Compound & Case & Theory & Remark & Result \\
\hline
pristine (0001) facet of β-phase Si$_{3}$N$_{4}$ & surface N atom (bonded to 2 Si, and to C of the adsorbate; 0.3 Å below the adsorbate-free surface's top heavy atom; one of 2 alike) beside intact adsorbed CoCp(CO)2, surface coverage 0.67 nm⁻² & r²SCAN on r²SCAN+rVV10 geometries & the surface is metastable, as it has a lower form & Bader atomic charge q(N) in the electronic ground state -1.90 e; net Bader charge of the core-ionized nitrogen atom, core-hole charge included -1.54 e \\
AlN & complex formed by germanium incorporated on the aluminum sublattice and magnesium incorporated on the aluminum sublattice (Ge$_{Al}$–Mg$_{Al}$), charge 0, atom: N with 1 Ge at 1.83 Å, 2 Al at 1.88 to 1.89 Å and 1 Mg at 2.05 Å, 1.8 Å from the defect & r²SCAN & - & ground-state q$_{Bader}$(N) -2.10 e; N Bader charge variation ΔQ with respect to the perfect lattice 0.31 e \\
GaN(10-10) with one NH$_{2}$ on each surface Ga atom and one H on each surface N atom & surface N atom (bonded to 2 H and Ga, and to Hf of the adsorbate; 0.1 Å above the adsorbate-free surface's top heavy atom; one of 2 alike) beside intact adsorbed HfCl4, surface coverage 1.01 nm⁻² & r²SCAN on r²SCAN+rVV10 geometries & - & Bader atomic charge q(N) in the electronic ground state -1.40 e; net Bader charge of the core-ionized nitrogen atom, core-hole charge included -1.34 e \\
h-BN & complex formed by a boron-on-nitrogen antisite defect and magnesium incorporated on the boron sublattice (B$_{N}$–Mg$_{B}$), at the measured lattice, charge +1, atom: N with 3 B at 1.47 to 1.48 Å and 1 Mg at 2.26 Å, 2.3 Å from the defect & r²SCAN & the vacancy's electrons may be shared out unevenly & ground-state q$_{Bader}$(N) -2.26 e; N Bader charge variation ΔQ with respect to the perfect lattice -0.04 e \\